First-principles data

Q: What does DFT-r2SCAN give for LuMg2Cr3S8 [R-3m]?
A: The average net Bader charge per Lu atom is 1.98 e, the average net Bader charge per Mg atom is 1.68 e, the average net Bader charge per Cr atom is 1.45 e and the average net Bader charge per S atom is -1.21 e.

Task: estimate the DFT-r2SCAN result for ordered Zr0.5Ti0.5Cu2 [P4/mmm].
Answer: average net Bader charge per Zr atom 1.32 e, average net Bader charge per Ti atom 1.32 e and average net Bader charge per Cu atom -0.66 e

Q: What does r2SCAN+rVV10 give for La2SiCl2 [P-3m1]?
A: The average net Bader charge per La atom is 1.73 e, the average net Bader charge per Si atom is -1.88 e and the average net Bader charge per Cl atom is -0.79 e.

Task: estimate the DFT-r2SCAN result for CaGa2Al4 [Cmmm].
Answer: average net Bader charge per Ca atom 1.38 e, average net Bader charge per Ga atom -1.68 e and average net Bader charge per Al atom 0.50 e

Q: What does DFT-r2SCAN give for ScRh6Ga5 [Cmmm]?
A: The average net Bader charge per Sc atom is 1.57 e, the average net Bader charge per Rh atom is -0.75 e and the average net Bader charge per Ga atom is 0.58 e.

Q: What does DFT-r2SCAN give for Al3O3N [R-3m]?
A: The average net Bader charge per Al atom is 2.56 e, the average net Bader charge per O atom is -1.75 e and the average net Bader charge per N atom is -2.42 e.

Q: What does r2SCAN+rVV10 give for La2Pd2Te [P4/mbm]?
A: The average net Bader charge per La atom is 1.48 e, the average net Bader charge per Pd atom is -1.03 e and the average net Bader charge per Te atom is -0.90 e.

Task: estimate the DFT-r2SCAN result for YPtIn [P-62m].
Answer: average net Bader charge per Y atom 1.74 e, average net Bader charge per Pt atom -1.82 e and average net Bader charge per In atom 0.08 e

Task: estimate the r2SCAN+rVV10 result for K2AgCdBr5 [Cmc2_1].
Answer: average net Bader charge per K atom 0.85 e, average net Bader charge per Ag atom 0.48 e, average net Bader charge per Cd atom 1.04 e and average net Bader charge per Br atom -0.64 e

Q: What does DFT-r2SCAN give for CaY3Mn4Si4 [P4mm]?
A: The average net Bader charge per Ca atom is 1.32 e, the average net Bader charge per Y atom is 1.51 e, the average net Bader charge per Mn atom is 0.31 e and the average net Bader charge per Si atom is -1.78 e.

Task: estimate the r2SCAN+rVV10 result for C12H19BO3 [P-1].
Answer: average net Bader charge per C atom 0.02 e, average net Bader charge per H atom 0.08 e, average net Bader charge per B atom 2.30 e and average net Bader charge per O atom -1.35 e

Q: What does DFT-r2SCAN give for NbNi6Al [P-6m2]?
A: The average net Bader charge per Nb atom is 1.25 e, the average net Bader charge per Ni atom is -0.55 e and the average net Bader charge per Al atom is 2.03 e.

Task: estimate the DFT-r2SCAN result for Ca5Ge3O [I4/mcm].
Answer: average net Bader charge per Ca atom 1.38 e, average net Bader charge per Ge atom -1.80 e and average net Bader charge per O atom -1.51 e

Q: What does DFT-r2SCAN give for CeGdO2S [P3m1]?
A: The average net Bader charge per Ce atom is 2.03 e, the average net Bader charge per Gd atom is 2.07 e, the average net Bader charge per O atom is -1.37 e and the average net Bader charge per S atom is -1.36 e.

Q: What does DFT-r2SCAN give for TiCu2Ga3 [Cmmm]?
A: The average net Bader charge per Ti atom is 1.23 e, the average net Bader charge per Cu atom is -0.27 e and the average net Bader charge per Ga atom is -0.23 e.

Q: What does DFT-r2SCAN give for Cu3RuS4 [I-42m]?
A: The average net Bader charge per Cu atom is 0.60 e, the average net Bader charge per Ru atom is 0.76 e and the average net Bader charge per S atom is -0.64 e.

Q: What does DFT-r2SCAN give for Ag3ClF5 [C2/m]?
A: The average net Bader charge per Ag atom is 1.19 e, the average net Bader charge per Cl atom is -0.34 e and the average net Bader charge per F atom is -0.65 e.

Task: estimate the r2SCAN+rVV10 result for AgBrCl2 [R-3m].
Answer: average net Bader charge per Ag atom 0.65 e, average net Bader charge per Br atom 0.16 e and average net Bader charge per Cl atom -0.41 e

Task: estimate the r2SCAN+rVV10 result for Ba2CuAuP2 [P-6m2].
Answer: average net Bader charge per Ba atom 1.32 e, average net Bader charge per Cu atom -0.01 e, average net Bader charge per Au atom -0.56 e and average net Bader charge per P atom -1.04 e

Q: What does DFT-r2SCAN give for Sc3Ni8Ge [R3m]?
A: The average net Bader charge per Sc atom is 1.54 e, the average net Bader charge per Ni atom is -0.54 e and the average net Bader charge per Ge atom is -0.28 e.

Q: What does DFT-r2SCAN give for SrCu2AlS4 [I-42m]?
A: The average net Bader charge per Sr atom is 1.55 e, the average net Bader charge per Cu atom is 0.61 e, the average net Bader charge per Al atom is 2.35 e and the average net Bader charge per S atom is -1.28 e.

Q: What does DFT-r2SCAN give for FeNiP [I-4m2]?
A: The average net Bader charge per Fe atom is 0.57 e, the average net Bader charge per Ni atom is 0.11 e and the average net Bader charge per P atom is -0.67 e.

Task: estimate the r2SCAN+rVV10 result for Cs2Sb2Se5 [P-1].
Answer: average net Bader charge per Cs atom 0.80 e, average net Bader charge per Sb atom 0.90 e and average net Bader charge per Se atom -0.68 e

Q: What does r2SCAN+rVV10 give for La3AlC3 [Pmma]?
A: The average net Bader charge per La atom is 1.52 e, the average net Bader charge per Al atom is -0.20 e and the average net Bader charge per C atom is -1.45 e.